Computed values

Q: What does PET-OMAD-S (machine-learned potential) give for monoclinic ordered Ge₂.₅Sn₀.₅N₄ [Pm, No. 6]?
A: The minimum optical phonon frequency ω_min at the Γ point (imaginary modes negative) is 62.84 1/cm.

Task: estimate the PET-OMat-S+D3(BJ) (machine-learned potential) result for rhombohedral ordered Sc₀.₅In₀.₅N [R3̄m, No. 166].
Answer: minimum optical phonon frequency ω_min at the Γ point (imaginary modes negative) 143.4 1/cm